First-principles data

We ran r²SCAN+rVV10 on rescaled rev-vdW-DF2 geometries on a substitutional tantalum impurity on a host site 0.7 Å below the stepped (211) face of rhodium (remark: the same calculation in rev-vdW-DF2 missed its lab check on pure metals; the slab may have a lower magnetic state) and found that its substitution energy (Ta taken from solid Ta, Rh returned to solid Rh) is -2.09 eV and its segregation energy (from the like site 4.5 Å deep, negative if this site is favored) is -0.14 eV.

When the Zn_Pd defect 4.5 Å below the Pd(111) surface is calculated with BEEF-vdW on rescaled rev-vdW-DF2 geometries (remark: the same calculation in rev-vdW-DF2 missed its lab check on pure metals), the substitution energy (Zn taken from solid Zn, Pd returned to solid Pd) is -1.49 eV.